First-principles data

Task: estimate the MS-PBEl result for In6NiCuPd4 (I4/mmm) (remark: doubtful: it includes the strain energy of another functional's geometry).
Answer: heat of formation -0.36 eV per atom

Q: What does MACE-MPA-0 (machine-learned potential) give for TiTaCo4Ag2 (P-4m2)?
A: The heat of formation is 0.12 eV per atom.

Task: estimate the DFT-PBEsol result for ordered Mg0.25Cd0.75Te (P21/m).
Answer: heat of formation -0.38 eV per atom

Q: What does PBEsol+SOC give for Pd4Ge (P4/nbm)?
A: The heat of formation is -0.30 eV per atom.

Q: What does DFT-r2SCAN give for Ni3PtFe4 (C2/m) (remark: doubtful: it includes the strain energy of another functional's geometry)?
A: The heat of formation is -0.15 eV per atom.

Task: estimate the DFT-r2SCAN result for CuAl (R-3m).
Answer: heat of formation -0.12 eV per atom
Experiment gives CuAl (C2/m) a formation enthalpy of -9.8 kcal/mol (298 K).

Task: estimate the DFT-r2SCAN result for ordered Cd0.8Zn0.2S (R3m).
Answer: heat of formation -0.81 eV per atom

Task: estimate the DFT-r2SCAN result for Ni4BGe (P4/mmm).
Answer: heat of formation -0.16 eV per atom

Q: What does DFT-PBEsol give for HfFeCoIn (F-43m)?
A: The heat of formation is -0.24 eV per atom.

Q: What does MACE-MPA-0 (machine-learned potential) give for Ni3Se (Cmcm)?
A: The heat of formation is 0.04 eV per atom.

Q: What does PET-OMat-S (machine-learned potential) give for Fe2YLaCGe2 (Cm)?
A: The heat of formation is -0.59 eV per atom.

Task: estimate the BLYP result for In2ZnSc (P4/mmm) (remark: doubtful: it includes the strain energy of another functional's geometry).
Answer: heat of formation -0.21 eV per atom

Task: estimate the DFT-PBEsol result for SnIn4Mg4 (Cm).
Answer: heat of formation -0.10 eV per atom

Q: What does DFT-HSE06 give for Sn4Ga3AlSe4 (Pm) (remark: doubtful: it includes the strain energy of another functional's geometry)?
A: The heat of formation is -0.30 eV per atom.

Task: estimate the r²SCAN+rVV10 result for Pt2HfNbTe8 (C2/m).
Answer: heat of formation -0.55 eV per atom

Q: What does DFT-PBEsol give for PtBaP6 (C2/m)?
A: The heat of formation is -0.49 eV per atom.

Q: What does DFT-r2SCAN give for GaSrBa2O (P4/mmm)?
A: The heat of formation is -1.31 eV per atom.

Q: What does DFT-HSE06 give for MnHf3Sc3TeSe (P-6) (spins ferromagnetic) (remark: doubtful: it includes the strain energy of another functional's geometry)?
A: The heat of formation is -0.53 eV per atom.

Task: estimate the PET-MAD-S 1.6 (machine-learned potential) result for In4N3P (Cm).
Answer: heat of formation -0.07 eV per atom

Q: What does AM05 give for SrI2 (P63/mmc)?
A: The heat of formation is -1.90 eV per atom.
Measurements on SrI2 (Pbca) find a formation enthalpy of -558.1 kJ/mol (298 K).

Task: estimate the AM05 result for Al2ZnCu3 (Imma) (remark: doubtful: it includes the strain energy of another functional's geometry).
Answer: heat of formation -0.18 eV per atom

Q: What does DFT-HSE06 give for Au4PtSc5 (P4/mmm) (remark: doubtful: it includes the strain energy of another functional's geometry)?
A: The heat of formation is -0.96 eV per atom.

Q: What does DFT-HSE06 give for AlGaB4 (Immm) (remark: doubtful: it includes the strain energy of another functional's geometry)?
A: The heat of formation is 0.18 eV per atom.

Q: What does DFT-HSE06 give for AlSn2MgCa (I-4m2) (remark: doubtful: it includes the strain energy of another functional's geometry)?
A: The heat of formation is -0.27 eV per atom.